First-principles data

Compound	Case	Method	Remark	ΔG(separated reactants → intermediate) at 25 °C, with the bond still intact and a new ligand other than water on the metal [kJ/mol]	Free energy of the second transition state (Y–O bond breaking) relative to the isolated reactants at 25 °C [kJ/mol]	Gibbs free energy change from the separated reactants to the product complex at 25 °C [kJ/mol]
the aqueous cleavage of the Y-O bond of YCl2(H2O)-OY(OH)2(H2O) (a cluster model of Y2O3) by HF	3 further explicit waters, etchant at 1 mol/L, a path on which the metal first binds the new group	PBE0-D3(BJ)/SMD//B3LYP-D4	this method missed its lab check; includes the metal's uptake of water; the metal may hold too few waters; forms with a further bridge, which can be much lower, were left out	-127.0	-84.5	-100.0